formula & space group & system & functional & result \\
\hline
U-Pt-Sn compound UPt2Sn & P6_3/mmc & (0001)-plane biaxial strain: +0.8% & DFT (PBEsol) & density of states within about 0.2 eV of the Fermi level 1.579 states/eV per atom; spin polarisation near the Fermi level 42.20 %; largest spin moment on one atom 1.147 μB; energy relative to the unstrained cell 1.029 meV/atom; mean in-plane stress, positive in tension 1.086 GPa \\
TiMo7 & P4/mmm & - & DFT (PBEsol) & density of states within about 0.2 eV of the Fermi level 0.508 states/eV per atom \\
NbSn2S2Se4 & P3m1 & (0001)-plane biaxial strain: +2.4% & r²SCAN+D3(BJ) & density of states within about 0.2 eV of the Fermi level 0.576 states/eV per atom; mean in-plane stress, positive in tension 3.035 GPa \\
RhCu2Al4 & Cmmm & - & LAK & density of states within about 0.2 eV of the Fermi level 0.228 states/eV per atom \\
Hf3GeO & Cmcm & +2.4% [100] uniaxial strain & mBEEF & density of states within about 0.2 eV of the Fermi level 0.320 states/eV per atom \\
Mo-Pd compound MoPd & Pmma & - & OFR2 & density of states within about 0.2 eV of the Fermi level 0.794 states/eV per atom; mean Fermi velocity 3.701 10⁵ m/s \\
LuRu2GeSi & I4mm & at the lattice parameters of LaRu2GeSi & PBEsol+SOC & density of states within about 0.2 eV of the Fermi level 0.556 states/eV per atom \\
Fe-Ni-Au compound FeNi2Au & R-3m & (0001)-plane biaxial strain: -1.5% & DFT (PBEsol) & density of states within about 0.2 eV of the Fermi level 0.860 states/eV per atom; mean Fermi velocity 3.834 10⁵ m/s; spin polarisation near the Fermi level -60.53 %; largest spin moment on one atom 2.650 μB; energy relative to the unstrained cell 6.152 meV/atom; mean in-plane stress, positive in tension -5.583 GPa \\
IrPt2Cu3 & Pmmm & - & DFT-LDA & density of states within about 0.2 eV of the Fermi level 0.747 states/eV per atom \\
Sb & Im-3m & - & DFT (PBEsol) & density of states within about 0.2 eV of the Fermi level 0.602 states/eV per atom; mean Fermi velocity 14.60 10⁵ m/s \\
PbRh2S6 (lead rhodium sulfide) & P-31m & - & DFT (PBEsol) & density of states within about 0.2 eV of the Fermi level 0.522 states/eV per atom; shear modulus (Hill average) 30.22 GPa; Young's modulus (Hill average) 81.51 GPa; elastic constant C11 148.0 GPa; elastic constant C12 96.21 GPa; elastic constant C13 61.19 GPa \\
Ca-Y-Zn-Ga compound CaYZn2Ga2 & P-3m1 & - & DFT-LDA & density of states within about 0.2 eV of the Fermi level 0.421 states/eV per atom \\
Ti-V compound Ti5V & Amm2 & - & vdW-DF-C09 & density of states within about 0.2 eV of the Fermi level 1.268 states/eV per atom \\
Ca3Ag2Ga & P4/mmm & -1% biaxial strain in the (100) plane & HSE06 hybrid DFT & density of states within about 0.2 eV of the Fermi level 0.575 states/eV per atom; energy relative to the unstrained cell 1.289 meV/atom; mean in-plane stress, positive in tension -0.692 GPa \\
Zr2PdAu3Al2 & P3m1 & - & DFT (PBEsol) & density of states within about 0.2 eV of the Fermi level 0.516 states/eV per atom \\
Co-Ir compound Co5Ir & P4/mmm & - & DFT (PBEsol) & density of states within about 0.2 eV of the Fermi level 1.302 states/eV per atom; spin polarisation near the Fermi level -39.59 %; largest spin moment on one atom 1.660 μB \\
Ta-Mo-Co-Al compound TaMoCo4Al2 & P4/mmm & (001)-plane biaxial strain: +1.5% & LDA (VWN) & density of states within about 0.2 eV of the Fermi level 0.925 states/eV per atom; spin polarisation near the Fermi level -27.56 %; largest spin moment on one atom 0.849 μB \\
Li2Ni3As (lithium nickel arsenide) & R-3m & - & DFT-LDA & density of states within about 0.2 eV of the Fermi level 0.523 states/eV per atom \\
Au-Cu-Ag compound Au4CuAg4 & I-42m & - & HSE06 hybrid DFT & density of states within about 0.2 eV of the Fermi level 0.224 states/eV per atom \\
La2NiLiSn4 & Amm2 & - & MVS & density of states within about 0.2 eV of the Fermi level 0.324 states/eV per atom \\
Pd-In compound Pd2In3 & P-3m1 & (0001)-plane biaxial strain: +1.2% & rSCAN & density of states within about 0.2 eV of the Fermi level 0.285 states/eV per atom \\
La-Fe-Ir-Sn compound La2FeIr4Sn3 & P-4m2 & at the lattice parameters of La2FeIr4Ge3 & r2SCAN meta-GGA & density of states within about 0.2 eV of the Fermi level 0.571 states/eV per atom; spin polarisation near the Fermi level -23.62 %; shear modulus (Hill average) 48.18 GPa; Young's modulus (Hill average) 135.6 GPa; elastic constant C11 288.1 GPa; elastic constant C12 198.1 GPa \\
WRuCu & I4mm & - & rMS-RPBEl & density of states within about 0.2 eV of the Fermi level 0.879 states/eV per atom; mean Fermi velocity 2.220 10⁵ m/s \\
HfCoC2 & P4/nmm & - & WC & density of states within about 0.2 eV of the Fermi level 0.453 states/eV per atom \\